Simulation summary

* ordered Ca2Al0.5Ga1.5O5 in C2: HSE06 (remark: doubtful: it includes the strain energy of another functional's geometry) energy of mixing from Ca2Ga2O5 and Ca2Al2O5 in the Ima2 structure -3.855 meV/atom
* Ca2AlGaO5 in P1: r²SCAN energy of mixing from Ca2Ga2O5 and Ca2Al2O5 in the Ima2 structure 1.618 meV/atom